r2SCAN run on near-interface Ge dangling bond with three Ge back-bonds at GeO2/Ge(001), 0.9 Å into the Ge from interface 1, total charge 0, reaction: Ge-H + HCl → Ge-Cl + H2 (remark: one path at one site in one model; not checked against measurements) finished: energy barrier from the initial state to the transition state = 1.67 eV, reverse reaction barrier = 1.07 eV, reaction energy = 0.60 eV
r2SCAN+rVV10 run on normally bonded Si-N pair near the polar-face 4H-SiC/nitrided SiO2 interface, 1.2 Å into the 4H-SiC from interface 2, the C face, (000-1), of 4H-SiC against nitrided SiO2, total charge 0, reaction: among the atoms of Si-N + H2O, a step that breaks O-H and forms N-H and Si-O (remark: one path at one site in one model; a more direct path may be much lower; not checked against measurements) finished: energy barrier from the initial state to the transition state = 0.46 eV, reverse reaction barrier = 0.30 eV
HISS run on a Si dangling bond (backed by two O and one Si) near the interface of SiO2 on Si(111), 1.4 Å into the amorphous SiO2 from interface 1, total charge 0, reaction: Si-H → H in one of that atom's back bonds (remark: one path at one site in one model; the bonds that change differ from those named; a lower spin state wasn't relaxed; the same calculation in HSE06 missed its lab check) finished: energy barrier from the initial state to the transition state = 2.96 eV, reverse reaction barrier = 0.83 eV